DFT results

When the (11-20) facet of rhombohedral CsRbAuCl (space group R3m) (7.2-Å-thick slab) is calculated with DFT (PBEsol), the electron affinity χ is 1.86 eV.
When the (110) facet of monoclinic La2NSeF (space group C2/m) (11.4-Å-thick slab) is calculated with HSE06 hybrid DFT, the electron affinity χ is 2.14 eV.
We ran r2SCAN meta-GGA on the (10-10) facet of trigonal Rb2AgRhCl6 (space group P-3m1) (12.0-Å-thick slab) and found that its electron affinity χ is 3.52 eV.
When the (100) facet of monoclinic YAgS2 (space group C2) (16.6-Å-thick slab) is calculated with r2SCAN+D3(BJ)-ATM, the electron affinity χ is 4.44 eV.
When the (010) surface of Pb3SnS4 (space group P21/m) (4.1 Å film) is calculated with HSE06 hybrid DFT, the electron affinity χ is 2.97 eV.
We ran r2SCAN+D3(BJ)-ATM on the (010) facet of monoclinic Ga4BNP4 (space group Cm) (3.6-Å-thick slab) and found that its electron affinity χ is 3.63 eV.
We ran HISS+SOC on the (100) facet of tetragonal Cs2PbCl2Br2 (space group I4/mmm) (8.4-Å-thick slab) and found that its electron affinity χ is 2.96 eV.
When the (010) surface of Al4PAsSb2 (space group Cm) (10.4 Å film) is calculated with HSE06 hybrid DFT, the electron affinity χ is 4.30 eV.
When the (110) facet of laurionite-type SrHOI (9.2-Å-thick slab) is calculated with mBEEF, the electron affinity χ is 2.14 eV.
When the (11-20) facet of rhombohedral Mg2Pb2SnS5 (space group R-3m) (3.9-Å-thick slab) is calculated with DFT (PBEsol), the electron affinity χ is 3.14 eV.
We ran r2SCAN meta-GGA on a neutral Ga vacancy in a sheet of GaAlSe3 (calculated in a cell of 30 atoms) (remark: doubtful) and found that its electron affinity χ is 5.38 eV.
We ran DFT (PBEsol) on the (110) facet of monoclinic aluminium niobate (10.7-Å-thick slab) and found that its electron affinity χ is 3.70 eV.
We ran r2SCAN+D3(BJ)-ATM on the (110) surface of half-Heusler TiRhSb (space group F-43m) (8.6 Å film) and found that its electron affinity χ is 4.07 eV.
When the (100) facet of inverse trirutile WV2O6 (9.3-Å-thick slab) is calculated with HSE12s (remark: doubtful: the run may have ended in a false, metastable or unconverged electronic or spin state), the electron affinity χ is 6.30 eV.
When the (100) facet of orthorhombic copper indium ditelluride (space group Pmn21) (6.6-Å-thick slab) is calculated with r2SCAN meta-GGA, the electron affinity χ is 4.16 eV.
We ran MGGAC on a freestanding sheet of monoclinic PoHgSe2 (space group C2/m) (thickness of 4 layers) and found that its electron affinity χ is 4.31 eV.
When the (11-20) facet of trigonal CsCaSbBr6 (space group P312) (7.3-Å-thick slab) is calculated with r2SCAN meta-GGA, the electron affinity χ is 3.89 eV.
We ran r2SCAN meta-GGA on the (110) facet of cubic KSrRhH6 (space group F-43m) (10.8-Å-thick slab) and found that its electron affinity χ is 1.97 eV.
When a freestanding sheet of monoclinic RhTeCl (space group C2/m) (thickness of 3 layers) is calculated with TASK, the electron affinity χ is 4.03 eV.
We ran HSE12+SOC on a (100) thin film of silver aluminum oxide (≈11 Å thick, Ag → Na substitution at the outermost Ag sites) and found that its electron affinity χ is 3.48 eV.
We ran HSE06 hybrid DFT on the (11-20) facet of rhombohedral MgPb3S4 (space group R-3m) (10.1-Å-thick slab) and found that its electron affinity χ is 3.74 eV.
We ran DFT (PBEsol) on the (11-20) surface of ScIn2N3 (space group P3m1) (5.2 Å film) and found that its electron affinity χ is 3.88 eV.
When the (010) facet of orthorhombic MgCd2S3 (space group Immm) (10.7-Å-thick slab) is calculated with rev-vdW-DF2, the electron affinity χ is 4.57 eV.
We ran HSE06 hybrid DFT on the (11-20) surface of IrF3 (space group R-3c) (9.9 Å film) and found that its electron affinity χ is 5.67 eV.
When Br at the S position (next to 2 Te and 1 Zr) in a sheet of ZrTeS4 (1 in every 48 substituted) is calculated with HSE06 hybrid DFT (remark: doubtful: the cells may differ in a second way, such as a distortion that only some of them made, so their differences needn't come from the stated change), the electron affinity χ is 4.59 eV.
We ran HSE06 hybrid DFT on the (101) surface of Rb2PoCl6 (space group I4/m) (11.9 Å film) and found that its electron affinity χ is 3.06 eV.
We ran r2SCAN+D3(BJ) on a freestanding sheet of hexagonal ordered InTe0.5Se0.5 (space group P63mc) (1-layer) (remark: doubtful) and found that its electron affinity χ is 4.33 eV.
When the (010) facet of monoclinic Cu2HgSiSSe3 (space group Cm) (12.0-Å-thick slab) is calculated with MS-PBEl, the electron affinity χ is 4.62 eV.
We ran optB88-vdW on the (100) facet of monoclinic Sr2AlGeAs (space group P21/m) (14.6-Å-thick slab) and found that its electron affinity χ is 3.15 eV.
When the (110) facet of cesium sodium iron chloride double perovskite (7.3-Å-thick slab) is calculated with DFT (PBEsol), the electron affinity χ is 5.25 eV.
When the (100) facet of orthorhombic PbSn2Te3 (space group Immm) (4.5-Å-thick slab) is calculated with WC, the electron affinity χ is 3.58 eV.
We ran HSE06+D3 on a freestanding sheet of monoclinic ordered In0.25Ga0.75Te0.5Se0.5 (space group Cm) (1-layer) (remark: doubtful) and found that its electron affinity χ is 4.19 eV.